First-principles data

Calculations on BaAuSeF (Cmme) (temp. 300 K) with r2SCAN yield a lattice thermal conductivity along the a axis within a single 100 nm grain of 1.2 W/mK, a lattice thermal conductivity along the b axis within a single 100 nm grain of 1.2 W/mK and an intragranular κ_lat along the c axis (grain size 100 nm) of 0.73 W/mK.